DFT results

Formula	Case	Method	Remark	Segregation energy from substitutional solution in bulk copper (negative when the solute is bound) [eV]
interfacial Pt in the Cu(111)/Ti-TiN(111) coincidence interface (Ti-terminated TiN)	most open Cu site substituted (one solute per 0.66 nm²), 4:3 commensurate cells, misorientation 30°, TiN strains -2.4% and -2.4%	DFT-r2SCAN	not checked against measurements; an idealized interface, with no sites tried inside the TiN	-0.48
grain-boundary Zr in fcc Cu, S11 (332)[1-10] symmetric tilt boundary	solute swapped for a Cu atom 0.7 Å from the plane of the boundary, one per 1.20 nm² of boundary area	DFT-r2SCAN	this method missed its lab check	-0.39